Within HSEsol, Ru3Pt3Ag4Cu4 [P-1] (remark: doubtful: it includes the strain energy of another functional's geometry) is found to have a mixing energy relative to Pt₃Ag₂Cu₂ and Ru₃Ag₂Cu₂ in the C2/m structure of 5.610 meV per atom.